compound	space group	case	theory	result
RhTaO$_4$	Cmmm	-	DFT (r2SCAN)	enthalpy of formation -2.14 eV per atom
Li29Zn2O(CN2)15(NH2)	Cm	-	DFT (r2SCAN)	crystallographic density D$_x$ 1.70 g/cm³; energy above the lowest-energy combination of other phases 34 meV per atom; E$_{coh}$ per atom 4.71 eV per atom
CsNb$_3$O$_7$	Pnma	-	DFT (r2SCAN)	computed energy band gap 0.19 eV
LaMoSbO$_6$	P2$_1$/m	-	r2SCAN, with faces that a learned potential relaxed and DFT didn't	formation energy of a 5 nm nanoparticle from MLIP-relaxed slabs (no DFT relaxation) -2.377 eV per atom
Na$_4$SiO$_4$	P$\bar{4}$2$_1$c	-	derived from HSE06, and from the study of self-trapping (r2SCAN, with the carrier's self-interaction removed), with any spin-orbit correction	computed energy gap, corrected for any spin-orbit coupling, minus the depth of the self-trapped hole (STH) state measured from the VBM 2.79 eV
AgTaF$_8$	P$\bar{1}$	-	r2SCAN+rVV10	crystallographic density D$_x$ 4.34 g/cm³; energy above the lowest-energy combination of other phases 42 meV per atom; E$_{coh}$ per atom 4.38 eV per atom
Pd$_2$ZnSi(101) slab	P2$_1$	-	DFT (r2SCAN)	γ$_{surf}$ 1.33 J/m^2
Ta5NbC6	C2/m	(10-1) surface	DFT (r2SCAN)	vacuum work function 3.57 eV
Ba$_2$OsO$_6$	Fm$\bar{3}$m	-	DFT (r2SCAN)	shear modulus G 26 GPa; E-modulus 69 GPa
Zn2Ge3O8	P4332	-	an optimally tuned hybrid (PBE-based, with a spin-orbit correction)	computed difference between the minimum direct gap and the fundamental gap with the optimally tuned hybrid functional 0.05 eV
CuCrO$_4$	P$\bar{1}$	-	r2SCAN+U+rVV10	cell volume per atom 12.5 Å³ per atom
Mg$_4$NbRh$_4$Ga(001) slab	Amm2	-	RPA, on RPBE's structures	adsorption energy of CO in the random phase approximation -0.39 eV